DFT results

r²SCAN gives Co2V5B12 in Immm an enthalpy of formation of -0.68 eV/atom.

r2SCAN+U gives Co5O6 in C2/m an enthalpy of formation of -1.12 eV/atom.

r²SCAN predicts that PtKSb in P6_3/mmc has an enthalpy of formation of -0.47 eV/atom.

r2SCAN+U+rVV10 gives MnB2O4 in I4_122 an enthalpy of formation of -2.30 eV/atom.

r²SCAN predicts that Na3YBr6 in P21/c has an enthalpy of formation of -1.94 eV/atom.

r2SCAN+rVV10 predicts that Cd3MnTe4 in Pnma has an enthalpy of formation of -0.50 eV/atom.

r²SCAN gives LuAl3C3 in P63/mmc an enthalpy of formation of -0.47 eV/atom.

r2SCAN+rVV10 predicts that BaRaSiS4 in Pnma has an enthalpy of formation of -1.88 eV/atom.

r²SCAN predicts that Ga8Eu3 in Immm has an enthalpy of formation of -0.58 eV/atom.

HSE06 predicts that VCo2O5 in C2/c has an enthalpy of formation of -1.83 eV/atom.

r2SCANh predicts that NbInSr2O6 in Fm-3m has an enthalpy of formation of -2.87 eV/atom.

r2SCAN+rVV10 gives AuAg3Te2 in Pc an enthalpy of formation of -0.06 eV/atom.

r2SCAN+D3 predicts that TeSe2 in C2 has an enthalpy of formation of -0.01 eV/atom.

r²SCAN gives Fe3O4 in I4_1md an enthalpy of formation of -1.64 eV/atom. As measured, Fe3O4 (cubic, Fd-3m) has a formation enthalpy of -1117 kJ/mol (293 K).

PBE predicts that Pd3Sc4Sb4 in P-43m has an enthalpy of formation of -0.97 eV/atom.

r²SCAN predicts that RuLaGe3 in I4mm has an enthalpy of formation of -0.66 eV/atom.